Calculated properties

Ta3CoB6 (space group Amm2)
functional: DFT-PBE
volume: 9 Å³ per atom

RbMnMoF6 (space group F-43m)
functional: DFT-PBE
calculated least direct gap: 2.06 eV

CuTe2Cl (space group P21212)
functional: hybrid DFT (HSE06)
calculated least direct gap: 1.72 eV

Cs2LaNpO6 (space group Fm-3m)
functional: DFT (r2SCAN)
density: 6.80 g/cm³
energy above competing phases: 37 meV/atom
cohesive energy: 5.47 eV/atom

VSiF6 (space group Fm-3m)
functional: hybrid DFT (HSE06)
calculated least direct gap: 4.80 eV

FeZn (space group P4/mmm)
functional: DFT (r2SCAN)
largest atomic moment: 2.73 μB
magnetisation: 1.17 T
size of the spin polarisation at Fermi level: 38 %
lead of parallel spins over the best other order: 49 meV per magnetic atom

Nb2OsB2 (space group P4/mnc)
functional: DFT (r2SCAN)
volume: 12 Å³ per atom

Rb2Ac2SeS3 (space group Pm)
functional: derived from G0W0 with the Bethe-Salpeter equation (from r²SCAN)
calculated mismatch between the optical gap and 3.9 eV: 0.00 eV

TaTc2Si (space group Fm-3m)
functional: DFT (r2SCAN)
shear modulus: 114 GPa
Young's modulus: 300 GPa

RbVF3 (space group P6_3/mmc)
functional: r²SCAN+U
energy of formation: -3.0 eV per atom

Mn2O3(OH) (space group P2_1/m)
functional: r²SCAN+rVV10
volume: 9 Å³ per atom

Cs4BSe2I3 (space group P-62m), treated as non-magnetic
functional: DFT (r2SCAN)
density: 3.60 g/cm³
cohesive energy: 3.15 eV/atom